First-principles data

triclinic FrSnTe3 in #2, In_{Sn} center, 1/6 substitution / DFT-HSE06 / computed widest gap near the Fermi level 0.806 eV / computed gap between filled and empty levels 0.000 eV
tetragonal Ta8Sn in #139, (100) slab, film thickness 19.6 Å / r²SCAN+SOC / density of states within about 0.2 eV of the Fermi level 1.011 states/eV per atom
monoclinic TiSn3S6Se2 in #5, Sb_{Se} center, 1/4 substitution / PET-OMAD-S (machine-learned potential) / substitution energy 1.08 eV
Pd3Te, (110) film, about 14 Å thick, with Zr for the outermost Pd / DFT-HSE06 / computed band gap 0.00 eV
orthorhombic Sr5Ag3 in #69, neutral Sr_{i} center, supercell size: 32 atoms, chemical potential limit: Sr-rich / DFT-HSE06 (remark: doubtful: it includes the strain energy of another functional's geometry) / defect formation energy 1.89 eV
BeTlCl3 in C2/m, (110) surface, 13.5 Å film / WC / computed band gap 4.27 eV
rhombohedral BaSb2B2O7 in #155 / DFT-HSE06 / computed widest gap near the Fermi level 3.582 eV / computed gap between filled and empty levels 3.582 eV
hexagonal Fe7Co in #187, (11-20) slab, film thickness 3.6 Å / DFT-HSE06 (remark: doubtful: the cells may differ in a second way, such as a distortion that only some of them made, so their differences needn't come from the stated change) / work function 3.66 eV
HfSbS4, P_{S} center (next to 2 Hf and 1 Sb) in a sheet, 1/24 substitution / DFT-r2SCAN / density of states within about 0.4 eV of the Fermi level 0.235 states/eV per atom
triclinic Ag3Cu3P2S8 in #1, Zn_{Cu} center (site 2 of 3), 1/6 substitution / GW (G0W0@r²SCAN) / computed gap between filled and empty levels 0.720 eV
Ga6P2As3Sb in Cm, (010) surface, 6.0 Å film / MACE-MPA-0 (machine-learned potential) / surface energy 0.54 J/m2
tetragonal BaSr2Fe2O6 in #139, (101) slab, film thickness 7.6 Å / DFT (LDA) (remark: not the ground state; doubtful: it includes the strain energy of another functional's geometry) / surface energy 1.12 J/m2
LiCO2 in P21/c, neutral O vacancy (site 2 of 2), 32-atom cell, from the pure elements / DFT-PBEsol / defect formation energy 5.40 eV
tetragonal Zr5Te4 in #87, (001) slab, film thickness 3.8 Å / DFT-r2SCAN / surface energy 1.08 J/m2
trigonal La3RhIn3Si2 in #157, Pb_{In} center, 1/9 substitution / TM / density of states within about 0.4 eV of the Fermi level 0.467 states/eV per atom
SrRuOsO6 in P312, (11-20) surface, 7.9 Å film / DFT-HSE06 (remark: doubtful) / computed band gap 1.10 eV